Calculated properties

Formula; Symmetry; Method; Result
C6H12CaO12Zn; C2/c; r2SCAN+rVV10; 46 component of the elastic stiffness tensor in Voigt notation 1.0 GPa
MnTl2SnPo4; I-42m; r2SCAN+rVV10; E(VB) − E(VB−1) in the spin channel of the valence-band maximum 0.15 eV
gadolinium aluminum germanide Gd2AlGe2; C2/c; DFT-r2SCAN; "Gd magnetic moment 7.21 μB; Al magnetic moment -0.04 μB; Ge magnetic moment -0.06 μB"
Ag-Zn-In compound Ag6ZnIn2; P4_2/mnm; DFT-r2SCAN; "L* value 89; a* (CIELAB colour) 1; color parameter b* 6; metric chroma C*_ab 6"
Ba-Sc-Mg-Bi compound BaScMgBi2; I-4m2; r2SCAN+rVV10; "Ba-5d N(E_F) per eV per Ba atom 0.79; Sc-3d N(E_F) per eV per Sc atom 1.08; Bi-6s N(E_F) per eV per Bi atom 0.007; Bi-6p N(E_F) per eV per Bi atom 0.096"
TiV2Mo5; I4/mmm; DFT-r2SCAN; volume 14.9 Å^3/atom
Mn-Ta-Al compound Mn2TaAl; Fm-3m; DFT-r2SCAN; ΔE_f -0.22 eV per atom
CaSr2SiO; P4/mmm; DFT-r2SCAN; density of states at the Fermi level 0.009 per eV per atom
Y-Rh-Ga compound Y6Rh5Ga; Immm; DFT-r2SCAN; "ħω_p 4.28 eV; rms electron group velocity at E_F 5.45 ×10⁵ m/s; ρ_0 × λ 15.5 ×10⁻¹⁶ Ω m²; minimum plasma energy ħω_p 3.83 eV; Drude plasma energy (maximum over directions) 4.59 eV; ρλ along the most favorable axis 14.0 ×10⁻¹⁶ Ω m²"
Ba4As2Te; I4_1/amd; r2SCAN+rVV10; "number of 5s electrons per tellurium atom in filled states 1.9; occupied Te 5s band center relative to the valence band maximum -10.71 eV; number of 5p electrons per tellurium atom in filled states 5.4; occupied Te 5p band center relative to the valence band maximum -2.51 eV"
cerium yttrium neptunium oxide CeY2NpO8; Pmmm; DFT-r2SCAN; "m_e* along a 3.2 m₀; m_e* along b 4.1 m₀; electron effective mass m_e* along the c direction 13 m₀"
potassium scandium zirconium telluride K3Sc3ZrTe8; R-3m; r2SCAN+rVV10; "number of 5p electrons per tellurium atom in filled states 4.8; occupied Te 5p band center relative to the valence band maximum -2.28 eV"
Mn-Rh-Pt compound MnRh12Pt3; P4/mmm; DFT-r2SCAN; "magnitude of the Mn spin magnetic moment with spin-orbit coupling 3.69 μB; spin contribution to the total magnetic moment with SOC 1.79 μB per formula unit"
silver copper aluminum sulfide AgCuAl2S4; I-42m; DFT-r2SCAN; valence-band separation E_v1 − E_v2 0.00 eV
gold indium selenide AuIn2Se4; I-4; r2SCAN+rVV10; "minimum Au–Se interatomic distance 2.57 Å; minimum In–Se interatomic distance 2.61 Å"
NaAg2SbS4; I-42m; r2SCAN+rVV10; ΔE_f -0.41 eV per atom
BaPt3As; Cmcm; DFT-r2SCAN; "number of 5p electrons per barium atom in filled states 6.0; mean energy of the filled barium 5p states measured from the Fermi level -13.01 eV; number of 5d electrons per platinum atom in filled states 9.1; mean energy of the filled platinum 5d states measured from the Fermi level -3.17 eV; number of 4s electrons per arsenic atom in filled states 1.7; mean energy of the filled arsenic 4s states measured from the Fermi level -12.16 eV"
potassium sodium silver chloride K4Na3AgCl8; R-3m; r2SCAN + spin-orbit coupling; SOC-corrected r2SCAN band gap 4.00 eV
lanthanum zinc germanide La3Zn2Ge; P-3m1; DFT-r2SCAN; "interband part of Im ε(ω) at a photon energy of 0.5 eV 27; interband part of Im ε(ω) at a photon energy of 0.75 eV 36; interband part of Im ε(ω) at a photon energy of 1 eV 31; interband part of Im ε(ω) at a photon energy of 1.25 eV 35; interband part of Im ε(ω) at a photon energy of 1.5 eV 32; interband part of Im ε(ω) at a photon energy of 2 eV 21"
Zr-Co-Ga compound Zr4Co3Ga16; P4/mmm; DFT-r2SCAN; "minimum Co–Ga interatomic distance 2.31 Å; smallest gallium–gallium separation d_min 2.54 Å; minimum Zr–Ga interatomic distance 2.88 Å"
La-Y-Ag-Ga compound LaYAgGa; F-43m; DFT-r2SCAN; ΔE_f -0.47 eV per atom
scandium tin sulfide Sc8SnS4; I4/m; DFT-r2SCAN; incompressibility 83 GPa
Rh-Pd-Zn compound Rh5PdZn6; Cmmm; DFT-r2SCAN; "450 nm reflectance 52 %; 550 nm reflectance 52 %; 633 nm reflectance 51 %; 650 nm reflectance 51 %"
rubidium thorium selenide RbTh2Se6; Immm; r2SCAN+rVV10; "44 component of the elastic stiffness tensor in Voigt notation 13.4 GPa; 55 component of the elastic stiffness tensor in Voigt notation 26.2 GPa; 66 component of the elastic stiffness tensor in Voigt notation 26.8 GPa"